Formula; System; Functional; Remark; Average yttrium Born charge along a [e]; avg. Y Born effective charge (BEC, bb component) [e]; ⟨Z*cc⟩ of Y [e]; Average oxygen Born charge along a [e]; avg. O Born effective charge (BEC, bb component) [e]; ⟨Z*cc⟩ of O [e]
anatase TiO2 with 2 Y for Ti and 1 Mo for Ti in 16 formula units; lowest arrangement found, stress-free, space group P1, the ideal anatase cell's axes a ≤ b; PBEsol on r²SCAN+rVV10 geometries; not checked against measurements; 3.95; 4.42; 4.44; -3.02; -2.98; -2.66